Calculated properties

When CaBAsO5 in P3121 is calculated with HSE06, the computed direct band gap is 5.173 eV.